First-principles data

Calculations on Tl2GaBr3 in Immm with r2SCAN+rVV10 yield an electron effective mass along the a axis of 0.31 m0, an electron mass parallel to the b-axis of 0.34 m0 and an electron effective mass along the c axis of 0.34 m0.
Calculations on trigonal Rb4Hf5O12 in P-3m1 with r²SCAN yield an electron mass m* in the basal (ab) plane of 1.6 m0 and an electron effective mass along the c axis of 1.5 m0.